According to HSE06, interstitial hydrogen near the interface between amorphous HfO2 and the underlying amorphous Al2O3 (0.8 Å into the amorphous Al2O3 from interface 2, bonded to 1 O at charge +1, bonded to 2 Hf at charge -1) (remark: one site in one model; not converged with the cell's size; its depth differs with its charge; this method missed its lab check) has an E_t − E_v (+1/-1), a-HfO2 of 3.34 eV, an E_CBM(a-HfO2) − ε(+1/-1) of 2.22 eV, an E_t − E_v (+1/-1), a-Al2O3 of 3.12 eV and an E_CBM(a-Al2O3) − ε(+1/-1) of 2.31 eV. According to transition-state theory with Eckart tunneling on r2SCAN-D4//ωB97X-D3(BJ) (ωB97X-V for some structures), the gas-phase reaction Ru(C6H6) + Si(OH)4 → RuH(OSi(OH)3)(C6H6) (second reactant: a molecular model of a silanol, in a model with no Si-H; surface modeled: silica) (remark: not checked against measurements; another of the model's groups binds in the highest saddle, which may lie too low; needs a change of spin, so may be far slower; overstated, as the saddle lies below the reactants) has a base-10 logarithm of the bimolecular rate constant in cm³ molecule⁻¹ s⁻¹ for the singlet path at 100 °C in the high-pressure limit of -9.7, a base-10 logarithm of the bimolecular rate constant in cm³ molecule⁻¹ s⁻¹ for the singlet path at 200 °C in the high-pressure limit of -10.7, a base-10 logarithm of the bimolecular rate constant in cm³ molecule⁻¹ s⁻¹ for the singlet path at 300 °C in the high-pressure limit of -11.5 and a base-10 logarithm of the bimolecular rate constant in cm³ molecule⁻¹ s⁻¹ for the singlet path at 400 °C in the high-pressure limit of -12.1. According to rev-vdW-DF2, gaseous Ni(C6H14NO)2 (C6H14NO has SMILES CN(C)C(C)(C)C[O-]) (from the crystal with space group Pbca, 4 formula units per primitive cell) has a permanent dipole moment of 0.00 D, a lowest harmonic frequency ω_min of 36 cm⁻¹, an average Ni-O bond distance of 1.847 Å and an average Ni-N bond distance of 1.944 Å. According to PBEsol, Mg and Nb co-doped wurtzite GaN (16.7% and 8.33% of cation sites, respectively) (stress-free, one quasi-random Ga36Mg8Nb4N48 cell, single domain) (remark: not checked against measurements) has a piezoelectric modulus e33 of 1.06 C m⁻², a piezoelectric modulus e31 of -0.40 C m⁻², a piezoelectric modulus e15 of -0.26 C m⁻² and a substrate-clamped piezoelectric coefficient (e31,f) of -0.76 C m⁻². According to r2SCAN, phosphorus at an interstitial site in CuAu-I ordered InGaAs2 (an ordered alloy, in the lowest form on its migration path) (remark: a rival form or path lies close; not checked against measurements) has a lowest principal elastic dipole moment at charge +1 and E_F = E_v (positive sign: defect expands the lattice) of 4.5 eV, a second-largest principal value of the elastic dipole tensor P_ij at q = +1 with the Fermi level at the valence band edge (positive sign for expansion) of 9.2 eV and a maximum principal elastic dipole, charge +1, E_F − E_VBM = 0 (positive for expansion) of 18.9 eV. According to HSE06 on r2SCAN geometries, an O atom (neighbours In at 2.12 Å (which has 6 O), In at 2.14 Å (3 O), Zn at 2.15 Å (4 O), In at 2.20 Å (5 O); 2.47 Å from the defect) at an O vacancy holding one H (charge 0; as H on metal; the missing O was bonded to 3 In; nearest metals In at 2.0 Å, In at 2.0 Å, In at 2.7 Å, In at 3.4 Å and In at 3.5 Å) in amorphous indium-zinc oxide (2:1 In:Zn) (remark: not checked against measurements; a learned potential made the glass; it may ionize in a larger cell; this form is never the stable one in HSE06) has a ¹⁷O isotropic hfcc of -28.9 MHz, an oxygen-17 principal hyperfine parameter A of smallest magnitude of -21.4 MHz, an intermediate-magnitude ¹⁷O A-tensor principal component of -21.6 MHz and a principal ¹⁷O hyperfine coupling constant of largest magnitude of -43.9 MHz. According to HSE06 on r2SCAN geometries, Ce-doped β-Ga2O3 (C2/m, 4.17% of Ga sites substituted, 1.6×10²¹ cm⁻³) (periodic array of neutral dopants, site beside 6 O, at the undoped r2SCAN lattice, site symmetry m, no spin-orbit coupling) (remark: not checked against measurements) has a change in VBM energy due to doping, with the host atom cores as reference of 0.001 eV, a VBM spectral weight of 83 %, a Ce contribution to the valence band maximum of 0.7 %, an energy of the minority-spin valence band edge relative to the majority-spin edge of 0.001 eV, an energy shift of the bottom of the conduction band on doping, with the cores of the host atoms lined up of 0.169 eV and a Bloch character retained by the conduction band edge of 90 %. At the optB88-vdW//rev-vdW-DF2 level, the elementary step C2* → 2C* on silicon-terminated NbSi2(10-12) (remark: the same calculation in rev-vdW-DF2 missed its lab check; the saddle has no imaginary mode on a rigid slab) shows a barrier height from the adsorbed reactant to the transition state of 1.33 eV.